Simulation summary

Formula, Symmetry, System, Functional, Remark, Result
zincite (zinc oxide), -, "pair made of Cu replacing Zn and S replacing O, charge +2, spin 1/2, about C1 symmetry, nucleus: Zn with 4 O at 1.91 to 2.03 Å and 1 Cu at 2.59 Å, 2.59 Å from the atom with the most spin", r2SCAN on HSE06 geometries, "the sign means little, as η is near 1", ⁶⁷Zn quadrupolar coupling constant CQ 15.6 MHz
sapphire (alumina), -, "pair made of Zn replacing Al and Zr replacing Al, charge -1, spin 1/2, about C1 symmetry, nucleus: Zn with 6 O at 1.91 to 2.24 Å, part of the defect, 2.82 Å from the atom with the most spin", HSE06, -, ⁶⁷Zn quadrupolar coupling constant CQ 17.8 MHz; electric field gradient asymmetry parameter 0.55; Voronoi atomic spin population ρ 0.006 electrons; d-projected spin magnetization within the atom's PAW sphere 0.001 electrons
InGaZnO4, P2/m, "Tc on Ga's site, Ga and Zn ordered in rows, charge 0, spin 2, about Cs symmetry, nucleus: Zn with 4 O at 1.97 to 2.03 Å, 3.14 Å from the atom with the most spin, mean of 2 alike", PBEsol on HSE06 geometries, -, ⁶⁷Zn quadrupolar coupling constant CQ 10.2 MHz; Voronoi atomic spin population ρ 0.008 electrons
wurtzite gallium nitride, No. 186, "pair made of Mn replacing Ga and Zn replacing Ga, charge +1, spin 1, about Cs symmetry, nucleus: Zn with 4 N at 1.99 to 2.18 Å, part of the defect, 3.24 Å from the atom with the most spin", r2SCAN on HSE06 geometries, -, ⁶⁷Zn quadrupolar coupling constant CQ 30.6 MHz; Voronoi atomic spin population ρ 0.005 electrons
β-gallium oxide, No. 12, "pair made of N replacing O and Zn replacing Ga, charge +2, spin 1, on the Ga site with 4 O at a mean 1.84 Å and the O site with 3 Ga at a mean 1.91 Å, about C1 symmetry, nucleus: Zn with 3 O at 1.85 to 1.91 Å and 1 N at 2.20 Å, part of the defect, 2.2 Å from the atom with the most spin", PBEsol on HSE06 geometries, the ground state is unsure, ⁶⁷Zn quadrupolar coupling constant CQ 51.9 MHz; Voronoi atomic spin population ρ 0.057 electrons
rutile SnO2, P42/mnm, "Ga on Sn's site next to Zn on Sn's site, charge -2, spin 1/2, about Cs symmetry, nucleus: Zn with 6 O at 2.04 to 2.29 Å, part of the defect, 2.29 Å from the atom with the most spin", PBEsol on HSE06 geometries, -, ⁶⁷Zn quadrupolar coupling constant CQ 8.32 MHz; Voronoi atomic spin population ρ -0.003 electrons
tetragonal germanium dioxide, -, "Zn replacing Ge, charge +1, spin 3/2, about C2h symmetry, nucleus: Zn with 6 O at 1.95 to 2.06 Å, part of the defect, 2.06 Å from the atom with the most spin", DD-PBE0 on HSE06 geometries, -, ⁶⁷Zn quadrupolar coupling constant CQ -19.7 MHz; Voronoi atomic spin population ρ 0.169 electrons
2H-aluminum nitride, -, "pair made of Zn replacing Al and Zn replacing Al, charge 0, spin 1, about Cs symmetry, nucleus: Zn with 4 N at 1.97 to 2.20 Å, part of the defect, 2.2 Å from the atom with the most spin", DD-PBE0 on HSE06 geometries, sensitive to the k-mesh, ⁶⁷Zn quadrupolar coupling constant CQ 51.9 MHz; Voronoi atomic spin population ρ 0.050 electrons